{"compound": "Cs2RbPaSe4", "space_group": "No. 10", "system": "temperature: 300 K", "method": "r2SCAN+rVV10", "frequency below which heat is carried (50%) [cm-1]": 55, "frequency below which heat is carried (90%) [cm-1]": 147}
{"compound": "Sr3Ge2P4", "space_group": "No. 14", "system": "temperature: 300 K", "method": "r2SCAN+rVV10", "frequency below which heat is carried (50%) [cm-1]": 47, "frequency below which heat is carried (90%) [cm-1]": 85}
{"compound": "Sr2CuCrO3S", "space_group": "No. 129", "system": "temperature: 300 K", "method": "r2SCAN meta-GGA", "frequency below which heat is carried (50%) [cm-1]": 62, "frequency below which heat is carried (90%) [cm-1]": 360}
{"compound": "half-Heusler LuNiBi", "space_group": "F-43m", "system": "at 300 K", "method": "r2SCAN meta-GGA", "frequency below which heat is carried (50%) [cm-1]": 59, "frequency below which heat is carried (90%) [cm-1]": 114}
{"compound": "V4Fe2Si5", "space_group": "No. 72", "system": "temperature: 600 K", "method": "r2SCAN meta-GGA", "frequency below which heat is carried (50%) [cm-1]": 89, "frequency below which heat is carried (90%) [cm-1]": 255}
{"compound": "KNdPdO3", "space_group": "No. 12", "system": "temperature: 300 K", "method": "r2SCAN meta-GGA", "frequency below which heat is carried (50%) [cm-1]": 53, "frequency below which heat is carried (90%) [cm-1]": 196}
{"compound": "Mn2Ge", "space_group": "No. 194", "system": "temperature: 600 K", "method": "r2SCAN meta-GGA", "frequency below which heat is carried (50%) [cm-1]": 99, "frequency below which heat is carried (90%) [cm-1]": 196}
{"compound": "UB4O8", "space_group": "C2/c", "system": "at 300 K", "method": "r2SCAN+U", "frequency below which heat is carried (50%) [cm-1]": 69, "frequency below which heat is carried (90%) [cm-1]": 396}